Simulation summary

Crystal, Space group, Case, Theory, Remark, Result, experiment
trigonal RbCaVCl6, No. 149, "neutral Rb_i defect, 27-atom cell, from the pure elements", MACE-MPA-0+D3(BJ) (machine-learned potential), -, formation energy -2.40 eV, -
hexagonal Mg6ZnIn2, No. 189, "Cu_Mg defect (12-fold site), 1 in 18", r2SCAN+SOC, doubtful: it includes the strain energy of another functional's geometry, substitution energy 0.50 eV, -
tetragonal U4Te3O4, No. 139, -, MS-B86bl, -, max. atomic spin moment ms 2.499 μB, -
tetragonal CaLa2Zn, No. 99, -, HSE06, -, computed bandgap energy 0.00 eV, -
fluorite-type AuIn2, -, -, MS-PBEl, -, density of states within about 0.4 eV of the Fermi energy 0.306 states/eV per atom, -
cubic Ni4AgIn, No. 216, "neutral Ag_In defect, 24-atom cell", r²SCAN, -, density of states within about 0.4 eV of the Fermi energy 0.925 states/eV per atom; spin polarization around the Fermi energy -35.04 %; max. atomic spin moment ms 0.406 μB, -
hexagonal YPtPdIn, No. 186, "Ti_Y defect, 1 in 8", r2SCAN+SOC, doubtful: it includes the strain energy of another functional's geometry, substitution energy 1.76 eV, -
hexagonal Eu, No. 194, "(11-20) surface, 11.4 Å film", PBEsol, -, magnetic moment per atom 7.60 μB/atom, -
trigonal MgZn2O3, No. 156, "Ag_Zn defect (site 4 of 4), 1 in 16", rev-vdW-DF2, -, total spin magnetic moment of the cell 0.983 μB; max. atomic spin moment ms 0.275 μB, -
beta-HfMo2O8, No. 15, "Ta_Hf defect, 1 in 4", vdW-DF2, "doubtful: the moment doesn't fit the electron count, so bands are partly filled on this k-mesh", total spin magnetic moment of the cell 0.897 μB; max. atomic spin moment ms 0.252 μB, -
tetragonal MgHf2Ni2, No. 127, -, MACE-MPA-0 (machine-learned potential), -, Voigt–Reuss–Hill shear modulus 41.72 GPa; aggregate Young's modulus Y (VRH) 112.0 GPa; C11 140.6 GPa; C12 105.0 GPa; C13 95.45 GPa; C33 195.4 GPa, -
In2AlBSb4, Cm, "(010) surface, 4.3 Å film", HSE06, -, "computed direct gap Eg,dir 1.804 eV", -
monoclinic Ga2AlP3, No. 8, "neutral V_Ga defect (site 4 of 4), 36-atom cell, from the pure elements", MACE-MPA-0 (machine-learned potential), -, formation energy 2.62 eV, -
In3N2P, Cc, "Ge substituting for P, 1 in 6", SevenNet-l3i5 (machine-learned potential), -, substitution energy 1.24 eV, -
tetragonal RuRh4Al5, No. 123, "(110) surface, 8.4 Å film", PBEsol, -, surface energy γ 2.31 J/m2, -
HgGe2S2, R-3m, -, r²SCAN, -, a 3.600 Å; cell length c 32.32 Å; density 5.630 g/cm³; mean NN distance 2.656 Å; smallest interatomic separation 2.420 Å, -
stannite Cu2CdSnS4, -, -, GW (G₀W₀@HSE06), doubtful, computed max. energy gap near EF 0.694 eV, band gap 1.4 eV (tetragonal)
orthorhombic Sr2Pd2SiGe5, No. 38, -, PBEsol, -, density of states within about 0.4 eV of the Fermi energy 0.338 states/eV per atom; formation energy referenced to the I4mm phases of SrPdSi3 and SrPdGe3 2.928 meV/atom, -
Hf2WTiC4, R3m, "neutral C vacancy (next to 3 Hf and 3 Ti), 32-atom cell", v2-sregTM, -, density of states within about 0.4 eV of the Fermi energy 0.269 states/eV per atom, -
trigonal TaNbCSe2, No. 156, -, rev-vdW-DF2, -, V/N 17.2 Å³/atom, -
monoclinic AuAg5, No. 6, -, r²SCAN, -, density of states within about 0.4 eV of the Fermi energy 0.274 states/eV per atom, -
monoclinic ScNbFeSiGe, No. 8, -, r²SCAN, -, mean bond length at the Si site for 9-fold coordination 2.630 Å; mean bond length at the Ge site for 9-fold coordination 2.648 Å, -
orthorhombic SrMgAu, No. 62, "(001) surface, 8.9 Å film", PBEsol, -, density of states within about 0.2 eV of the Fermi energy 0.686 states/eV per atom, -
monoclinic ZrPt2S2Se4, No. 8, -, HSE06+D3, -, computed bandgap energy 1.31 eV, -
hexagonal Ti2SnN, No. 194, "(11-20) surface, 7.8 Å film", HSE03, -, density of states within about 0.2 eV of the Fermi energy 0.418 states/eV per atom, -
monoclinic SnBiSbTe4, No. 10, "two-dimensional (2D) nanosheet, 2 layers", r2SCAN+rVV10, -, cleaving energy 0.29 J/m2, -
Nb2WMo4, Fmm2, -, r2SCAN+SOC, -, density of states within about 0.4 eV of the Fermi energy 0.544 states/eV per atom, -
fluorite-type CoSi2, Fm-3m, "Ga substituting for Co, 1 in 8", PBEsol, -, substitution energy 2.50 eV, -
cubic ZrPtNi4, No. 216, "neutral N_i defect, 24-atom cell, from the pure elements", HSE06, doubtful: it includes the strain energy of another functional's geometry, formation energy 1.36 eV, -
monoclinic BaAgCrTe3, No. 11, "Rb_Ba defect, 1 in 4", r2SCANh, "doubtful: the moment doesn't fit the electron count, so bands are partly filled on this k-mesh", computed max. energy gap near EF 0.292 eV; computed highest occupied to lowest unoccupied eigenvalue gap 0.000 eV; total spin magnetic moment of the cell 11.5 μB; max. atomic spin moment ms 3.507 μB, -
orthorhombic NaC, No. 71, -, LDA, -, "computed direct gap Eg,dir 3.701 eV", -
barite-type TlO4Cl, -, "(100) surface, 9.3 Å film", PBEsol, -, electron affinity (EA) 2.47 eV, -